First-principles data

With r2SCAN, we obtain for C_N^{0} (site 3 of 3) in HfTi5C3N3 (P4mm, No. 99) (48-atom simulation cell) a density of electronic states g(E) within roughly 0.4 eV on either side of the Fermi level of 0.290 states/eV per atom.
Calculations on Gd substituting for Ti (12-fold site) in Ti5Te4 (I4/m) (1 in 15) with HSE06 yield a density of electronic states g(E) within roughly 0.4 eV on either side of the Fermi level of 0.423 states/eV per atom, a spin polarization P close to the Fermi level of -2.04 %, a net spin magnetisation per cell of 12.69 μ_B and a largest local magnetic moment (spin contribution) of 7.395 μ_B.
Calculations on Zr3Te2 (zirconium telluride) (I4/mmm, No. 139) with r2SCAN yield a density of electronic states g(E) within roughly 0.4 eV on either side of the Fermi level of 0.605 states/eV per atom.
Calculations on a neutral O vacancy in tetragonal CsO2 (I4/mmm) (24-atom cell) with PBEsol yield a density of electronic states g(E) within roughly 0.4 eV on either side of the Fermi level of 1.708 states/eV per atom.
Calculations on B_C (site 2 of 2) in HfNb2Ti3C6 (hafnium niobium titanium carbide) (C2/m, No. 12) (1 out of 18) with HSE06 yield a density of electronic states g(E) within roughly 0.4 eV on either side of the Fermi level of 0.204 states/eV per atom.
Calculations on Ra substituting for La in LaCuO3 (R-3c) (12.5% Ra) with r2SCAN (remark: doubtful) yield a density of electronic states g(E) within roughly 0.4 eV on either side of the Fermi level of 0.221 states/eV per atom.
With rev-vdW-DF2, we obtain for Mg_Al^{0} in intermetallic Mg3Y3Pt2Al (P31m, No. 157) (54-atom simulation cell) a density of electronic states g(E) within roughly 0.4 eV on either side of the Fermi level of 0.694 states/eV per atom.
With LDA, we obtain for Sn substituting for Al in SrTiPt2Al (I-4m2) (1 in 5) a density of electronic states g(E) within roughly 0.4 eV on either side of the Fermi level of 0.899 states/eV per atom.